Simulation summary

Cs5Sr2Sb3 in I4/mmm, (100) surface, 8.8 Å film by PBEsol → surface energy σ 0.30 J/m²
SnGeO4 in P-421m, (001)-oriented surface, 6.1 Å film by AM05 (remark: doubtful: it includes the strain energy of another functional's geometry) → surface energy σ 1.03 J/m²
rock salt tin telluride in Fm-3m, (001)-oriented surface, 12.5 Å film by rSCAN (remark: doubtful: it includes the strain energy of another functional's geometry) → surface energy σ 0.17 J/m²
indium phosphide, (110)-oriented surface, 6.2 Å film by PBEsol → surface energy σ 0.75 J/m² [expt.: surface energy = 0.86 J/m² ((110) face, fracture surface energy)]
titanium monosilicide in Cmmm, (010)-oriented surface, 4.1 Å film by WC (remark: doubtful: it includes the strain energy of another functional's geometry) → surface energy σ 1.33 J/m²
orthorhombic perovskite lanthanum indate, (100)-oriented surface, 5.9 Å film by PET-OMAD-S (machine-learned potential) → surface energy σ 0.83 J/m²
chalcopyrite copper gallium diselenide in I-42d, (110)-oriented surface, 7.8 Å film by PET-OMAD-S (machine-learned potential) → surface energy σ 0.39 J/m²
Ta3Ga2 in P4/mbm, (100) surface, 6.9 Å film by PBEsol → surface energy σ 2.90 J/m²
delafossite copper gallium oxide in R-3m, (11-20)-oriented surface, 4.5 Å film by r2SCAN → surface energy σ 1.26 J/m²
CuZnAl4 in I422, (100) surface, 12.4 Å film by PBE → surface energy σ 0.99 J/m²
Ag3Cd intermetallic in P63/mmc, (0001)-oriented surface, 9.5 Å film by PBEsol → surface energy σ 0.95 J/m²
rock salt zinc oxide, (001)-oriented surface, 13.0 Å film by r2SCAN (remark: doubtful: it includes the strain energy of another functional's geometry) → surface energy σ 0.94 J/m²
B2NAs in C2/m, (010) surface, 6.6 Å film by PET-OMAD-S (machine-learned potential) → surface energy σ 0.52 J/m²
D0a NbNi3, (100)-oriented surface, 4.2 Å film by PBEsol → surface energy σ 2.45 J/m²
Sr2ZrSnO6 (strontium zirconium tin oxide) in P4/mbm, (100)-oriented surface, 11.6 Å film by PET-OMat-S (machine-learned potential) → surface energy σ 0.99 J/m²
alpha-lead fluoride in Pnma, (001)-oriented surface, 11.5 Å film by PBEsol (remark: doubtful: it includes the strain energy of another functional's geometry) → surface energy σ 0.35 J/m²
V3B4 in Immm, (100) surface, 4.4 Å film by MACE-MPA-0 (machine-learned potential) → surface energy σ 3.64 J/m²
NiCu2Al in F-43m, (110) surface, 6.0 Å film by PBEsol → surface energy σ 1.82 J/m²
CdHgTe2 in R3m, (11-20) surface, 4.7 Å film by PBEsol (remark: doubtful: it includes the strain energy of another functional's geometry) → surface energy σ 0.19 J/m²
rhombohedral lithium niobate in R3c, (11-20)-oriented surface, 10.4 Å film by PET-OMAD-S (machine-learned potential) → surface energy σ 1.11 J/m²
dhcp cobalt in P63/mmc, (0001)-oriented surface, 9.9 Å film by EAM (force field) → surface energy σ 2.31 J/m² [expt.: Co (Fm-3m): mean surface energy = 2.282 J/m² (high temperature, near melting point)]
ScAl3N4 (scandium aluminum nitride) in P3m1, (11-20)-oriented surface, 6.4 Å film by SevenNet-0+D3(BJ) (machine-learned potential) → surface energy σ 2.06 J/m²
In2PSb in P3m1, (11-20)-oriented surface, 6.6 Å film by PET-OMat-S (machine-learned potential) → surface energy σ 0.35 J/m²
AuCd intermetallic in P-6m2, (11-20)-oriented surface, 10.6 Å film by PBEsol → surface energy σ 0.84 J/m²
CuAl4 intermetallic in Immm, (110)-oriented surface, 9.0 Å film by EAM (force field) → surface energy σ 0.98 J/m²
In3PAsSb in Imm2, (100) surface, 4.4 Å film by PBEsol → surface energy σ 0.44 J/m²
silicon carbide in P63/mmc, (10-10)-oriented surface, 4.9 Å film by PBE+D3 (remark: doubtful: it includes the strain energy of another functional's geometry) → surface energy σ 3.03 J/m² [expt.: SiC (phase not stated): mean surface energy = 2.8 J/m² (ceramic)]
wolframite indium tantalate, (001)-oriented surface, 10.3 Å film by optB86b-vdW (remark: doubtful: it includes the strain energy of another functional's geometry) → surface energy σ 1.61 J/m²
scandium oxide in R-3c, (0001)-oriented surface, 4.8 Å film by MACE-MPA-0 (machine-learned potential) → surface energy σ 1.34 J/m²
SnSi3C4 in P3m1, (11-20) surface, 8.0 Å film by PET-OMat-S (machine-learned potential) → surface energy σ 1.91 J/m²
Al3AsSb2 in Imm2, (010) surface, 6.3 Å film by PBEsol (remark: doubtful: it includes the strain energy of another functional's geometry) → surface energy σ 0.66 J/m²
titanium dioxide(B) in C2/m, (110)-oriented surface, 10.7 Å film by PBEsol → surface energy σ 0.69 J/m² [expt.: TiO2 (rutile, P42/mnm): mean surface energy = 2.2 J/m² (calorimetry)]